Calculated properties

Calculations on *CH3CH2CH2C → *CH3CH2CHC + *H on the Al/Ru-terminated RuAl(110) facet with rev-vdW-DF2 yield a transition-state C–H bond length for the bond being broken of 1.64 Å, a ν‡ (magnitude of the imaginary frequency, fixed slab) of 786 cm-1, a Q_ads^TS (Bader, net) of -0.66 e and a zero-point energy correction to the forward activation energy of -0.15 eV.